At the GGA-PBEsol level, potassium copper sulfide (KCu2S2) in I4/mmm (wavelength: 1064, thickness: 10) shows a contrast of the reflectance between polarisations at 1064 nm of 75 points.